Crystal; Case; Functional; Remark; Result
gas-phase reaction AlBrCl2 → AlBrCl + Cl; -; PBE0-D3(BJ); not checked against measurements; "reaction enthalpy at 298 K 465.2 kJ/mol; reaction entropy at 298 K and 1 bar 138 J/(mol K)"
the gas-phase insertion SiH2Cl2 + SiCl2 → SiHCl2SiHCl2; -; PW6B95-D3(BJ)//ωB97X-D3(BJ); -; reaction enthalpy at 298 K -131.0 kJ/mol
the gas-phase reaction W(NtBu)2H(NMe2) → W(NtBu)2 + HNMe2; -; PBE0-D3(BJ); not checked against measurements; "reaction enthalpy at 298 K 332.3 kJ/mol; reaction entropy at 298 K and 1 bar 166 J/(mol K)"
the gas-phase reaction Ti(NMe2)4 + H2O → Ti(NMe2)3(OH) + HNMe2; -; PBE0-D3(BJ); not checked against measurements; "reaction enthalpy at 298 K -47.5 kJ/mol; reaction entropy at 298 K and 1 bar 38 J/(mol K)"
the gas-phase protolysis Al(CH3)2Cl + HCOOH → Al(HCOO)(CH3)Cl + CH4; -; PW6B95-D3(BJ)//ωB97X-D3(BJ); -; reaction enthalpy at 298 K -205.5 kJ/mol
the gas-phase insertion MoCl4 + SiH2 → Mo(SiH2Cl)Cl3; -; PBE0-D3(BJ)//ωB97X-D3(BJ); the same calculation in ωB97M-V missed its lab check on transition metals' reaction enthalpies; reaction enthalpy at 298 K -254.7 kJ/mol
the gas-phase silylation AlCl3 + SiHCl3 → Al(SiCl3)Cl2 + HCl; -; PBE0-D3(BJ)//ωB97X-D3(BJ); not checked against measurements; reaction enthalpy at 298 K 133.0 kJ/mol
gas-phase reaction PtO2 → Pt + O2; -; PBE0-D3(BJ); "not checked against measurements; spin-orbit coupling is treated only roughly; a ground state's spin is unsure"; "reaction enthalpy at 298 K 257.9 kJ/mol; reaction entropy at 298 K and 1 bar 133 J/(mol K)"
gas-phase reaction NbCl5 + SiH4 → NbHCl4 + SiH3Cl; -; ωB97M-V//PBE0-D3(BJ) in PySCF; not checked against measurements; reaction enthalpy at 298 K 10.4 kJ/mol
gas-phase reaction SeH(tBu) → Se + isobutane; -; r²SCAN-D4//PBE0-D3(BJ); not checked against measurements; reaction enthalpy at 298 K 169.9 kJ/mol
gas-phase reaction Ru(C2H5)Cp(CO) + Si(OH)(OSiH3)3 → RuH(OSi(OSiH3)3)(C2H5)Cp(CO); "second reactant: a molecular model of a lone silanol; surface modeled: silica"; PBE0-D3(BJ)//ωB97X-D3(BJ); "not checked against measurements; a species has a lower, rearranged form"; reaction enthalpy at 298 K 22.8 kJ/mol
protolytic elimination of H2 from AlH(CH3)2 + HCl to form Al(CH3)2Cl in the gas phase; -; r²SCAN-D4//ωB97X-D3(BJ); -; reaction enthalpy at 298 K -168.1 kJ/mol
the gas-phase reaction InI3 + H2O → InI2(OH) + HI; -; ωB97M-V//PBE0-D3(BJ); not checked against measurements; "reaction enthalpy at 298 K 109.6 kJ/mol; Gibbs energy of reaction at 298 K and 1 bar 105 kJ/mol; Gibbs energy of reaction at 500 K and 1 bar 100 kJ/mol; Gibbs energy of reaction at 700 K and 1 bar 95 kJ/mol"
gas-phase reaction MoOF4 + HOSiH2OSiH2OH → Mo(OSiH2OSiH2OH)(OH)F4; "second reactant: a molecular model of a pair of neighbouring silanols; surface modeled: silica"; ωB97M-V//ωB97X-D3(BJ); not checked against measurements; "reaction enthalpy at 298 K 0.8 kJ/mol; Gibbs energy of reaction at 100 °C and 1 bar 73.4 kJ/mol; Gibbs energy of reaction at 200 °C and 1 bar 93.2 kJ/mol; Gibbs energy of reaction at 300 °C and 1 bar 112.8 kJ/mol; Gibbs energy of reaction at 400 °C and 1 bar 132.3 kJ/mol"
gas-phase reaction Pb(NEtMe)4 → Pb(NHMe)(NEtMe)3 + C2H4; -; ωB97M-V//PBE0-D3(BJ); not checked against measurements; "reaction enthalpy at 298 K 74.9 kJ/mol; Gibbs energy of reaction at 298 K and 1 bar 25 kJ/mol; Gibbs energy of reaction at 500 K and 1 bar -10 kJ/mol; Gibbs energy of reaction at 700 K and 1 bar -45 kJ/mol"
gas-phase reaction SiH3(OSiH3) → SiH2 + SiH3(OH); -; ωB97M(2)//PBE0-D3(BJ); not checked against measurements; reaction enthalpy at 298 K 327.7 kJ/mol
gas-phase reaction SiBr3N(CH3)2 → SiBr2N(CH3)2 + Br; -; ωB97M-V//PBE0-D3(BJ) in PySCF; not checked against measurements; reaction enthalpy at 298 K 377.9 kJ/mol
gas-phase reaction WO2Cl2 → WOCl2 + O; -; RPBE//PBE0-D3(BJ); "not checked against measurements; a ground state's spin is unsure"; reaction enthalpy at 298 K 692.2 kJ/mol
gas-phase reaction Li(NEt2) → Li(NHEt) + C2H4; -; CCSD(T)//PBE0-D3(BJ); not checked against measurements; reaction enthalpy at 298 K 81.2 kJ/mol
protolytic elimination of HCl from MoCl4 + HI to form MoCl3I in the gas phase; -; CCSD(T)//ωB97X-D3(BJ); the same calculation in ωB97M-V missed its lab check on transition metals' reaction enthalpies; reaction enthalpy at 298 K -15.3 kJ/mol
gas-phase reaction AsH2(tBu) + HF → AsH2F + isobutane; -; CCSD(T)//PBE0-D3(BJ); -; reaction enthalpy at 298 K -3.5 kJ/mol
gas-phase reaction MoO2Cl → MoOCl + O; -; rev-vdW-DF2//PBE0-D3(BJ); not checked against measurements; reaction enthalpy at 298 K 684.8 kJ/mol
gas-phase reaction Ti(tBu)(NMe2)3 → TiH(NMe2)3 + Me2C=CH2; -; r²SCAN-D4//PBE0-D3(BJ); not checked against measurements; reaction enthalpy at 298 K 93.3 kJ/mol
gas-phase ligand exchange SiH(N(CH3)2)3 + AlH3 → SiH2(N(CH3)2)2 + AlH2(N(CH3)2); -; PBE0-D3(BJ)//ωB97X-D3(BJ); not checked against measurements; reaction enthalpy at 298 K -28.3 kJ/mol
gas-phase reaction GeMe3(OiPr) → GeHMe3 + Me2CO; -; PBE0-D3(BJ); not checked against measurements; "reaction enthalpy at 298 K 90.7 kJ/mol; reaction entropy at 298 K and 1 bar 169 J/(mol K)"
gas-phase reaction CH3NCHC(CH2)OH → CH2C(OH)CHN + CH3; -; r²SCAN-D4//PBE0-D3(BJ); -; reaction enthalpy at 298 K 306.5 kJ/mol
gas-phase reaction AsMe3 + NH3 → AsMe2(NH2) + CH4; -; CCSD(T)//PBE0-D3(BJ); not checked against measurements; reaction enthalpy at 298 K -5.5 kJ/mol
gas-phase reaction Ge(NEtMe)4 + H2O → Ge(NEtMe)3(OH) + HNEtMe; -; r²SCAN-D4//PBE0-D3(BJ); not checked against measurements; reaction enthalpy at 298 K -24.1 kJ/mol
the gas-phase reaction SiI3OH → SiI2O + HI; -; ωB97M(2)//PBE0-D3(BJ); not checked against measurements; reaction enthalpy at 298 K 240.7 kJ/mol
gas-phase reaction Al(N(CH3)2)2Br → AlH(N(CH3)2)Br + CH3NCH2; -; ωB97M(2)//PBE0-D3(BJ); not checked against measurements; reaction enthalpy at 298 K 165.3 kJ/mol
gas-phase reaction BH2(OSiMe3) → BH + SiMe3(OH); -; PBE0-D3(BJ); not checked against measurements; "reaction enthalpy at 298 K 509.6 kJ/mol; reaction entropy at 298 K and 1 bar 143 J/(mol K)"
gas-phase reaction WF6 + SiH4 → WHF5 + SiH3F; -; PBE0-D3(BJ); not checked against measurements; "reaction enthalpy at 298 K 45.6 kJ/mol; reaction entropy at 298 K and 1 bar 38 J/(mol K)"